Simulation summary

CrPd₄Au₃ (I4/mmm), magnetic ordering: ferromagnetic
functional: r²SCAN
remark: doubtful: it includes the strain energy of another functional's geometry
formation energy: -0.13 eV/atom

Sc₂Hf₂CoIrCu₂ (P4̄m2), (100)-plane biaxial strain: +4.5%
functional: optPBE-vdW
density of states within about 0.2 eV of the Fermi level: 0.788 states/eV per atom

SnGe3Se2Te2 (Pm), +6.75% shear strain between [010] and [001]
functional: rev-vdW-DF2
energy relative to the unstrained cell: 4.004 meV/atom
shear stress: 0.569 GPa

CuV3O8 (C2/m), +1% biaxial strain in the (010) plane, other dimensions held
functional: PBEsol
density of states within about 0.4 eV of the Fermi level: 0.352 states/eV per atom
largest spin moment on one atom: 0.160 μB

RbLi₂BrCl₂ (Immm), -0.8% uniaxial deformation along [010]
functional: r2SCAN+rVV10
mean electron effective mass: 0.41 m_e

ordered PbSe₀.₅Te₀.₅, isolated sheet
functional: r²SCAN
ionization energy: 4.50 eV

ScAsTe (P4/nmm)
functional: PET-OMAD-S (machine-learned potential)
shear modulus (Hill average): 38.29 GPa
Young's modulus (Hill average): 98.96 GPa
elastic constant C11: 129.1 GPa
elastic constant C12: 76.41 GPa
elastic constant C13: 48.61 GPa
elastic constant C33: 115.8 GPa

ordered Sn₀.₅Ge₀.₅S₀.₅Se₁.₅ (P2₁/m), (100)-plane biaxial strain: +4.5%
functional: r2SCAN+D3(BJ)
calculated smallest direct gap: 0.339 eV

VPt2Se3Te3 (P31m)
functional: LDA
calculated band gap: 0.00 eV

WRh₃ (I4/mmm)
functional: HSE06
transverse speed of sound in a polycrystal: 3.419 km/s
elastic Debye temperature: 471.6 K

Ni₇GaAs₂ (I4/mmm), (001)-plane biaxial strain: +1%
functional: r²SCAN
strain normal to the (001) plane: -1.433 %

SnSiO3 (P2/c)
functional: PBEsol
static dielectric constant: 14.6